| formula | symmetry | system | functional | remark | ionisation energy [eV] |
|---|---|---|---|---|---|
| La4N2O3 | C2/m | (010) surface, 7.3 Å film | DFT (PBEsol) | - | 3.03 |
| CuRbO2 | Cmcm | (1 0 0) face, 12.1 Å slab | HSE06 hybrid DFT | - | 4.79 |
| Pb4S2SeTe | C2/m | (100) surface, 7.0 Å film | DFT (PBEsol) | - | 5.24 |
| LaSrAsS | R3m | (11-20) face, 8.6 Å slab | SCAN+rVV10 | - | 3.86 |
| HfLi2Br6 | P-31m | atomically thin sheet, 1 monolayer | rev-vdW-DF2 | - | 7.38 |
| o-SiP2 | Pnma | atomically thin sheet, 1 monolayer | r²SCAN+D3(BJ) | - | 5.88 |
| SrO2 | Immm | (100) surface, 18.9 Å film | HSE06 hybrid DFT | - | 4.21 |
| CoPS | P21/c | (010) surface, 5.3 Å film | DFT-LDA | - | 4.96 |
| Cs2GeBr6 | Fm-3m | (1 1 0) face, 15.1 Å slab | HSE06 hybrid DFT | - | 7.15 |
| GaHgTeI | P3m1 | atomically thin sheet, 2-layer | rVV10 | doubtful | 4.82 |
| GeSSe | Pmm2 | atomically thin sheet, 1 monolayer | r²SCAN+D3(BJ) | doubtful | 4.76 |
| Cd2KRbAs2 | P-3m1 | (11-20) face, 11.3 Å slab | mBEEF | - | 4.17 |